La on Si's site near the interface of Si4O5N2 on Si(001), 1.5 Å into the amorphous Si4O5N2 from interface 2, at a site bonded to 1 N + 3 O by HSE06 hybrid DFT (remark: one site in one model; this method missed its lab check) => vertical level above valence band of Si (charge 0 to -1) 0.75 eV, relaxation energy after the vertical transition (charge 0 to -1) 0.27 eV, mass-weighted displacement ΔQ between the charge states (0/-1) 2.6 amu^½ Å
O vacancy near an interface of the Hf₀.₅Zr₀.₅O₂/SiO₂/Si(001) stack, 1.0 Å into amorphous SiO₂ from interface 4, the lower (001) face of Si against SiO₂, site bonded to 2 Si by HSE06 hybrid DFT (remark: one site in one model; a metastable level; not converged with the cell's size; this method missed its lab check; includes rebonding) => vertical level above valence band of Si (charge +1 to +2) 0.02 eV, relaxation energy after the vertical transition (charge +1 to +2) 0.64 eV, mass-weighted displacement ΔQ between the charge states (+2/+1) 10.1 amu^½ Å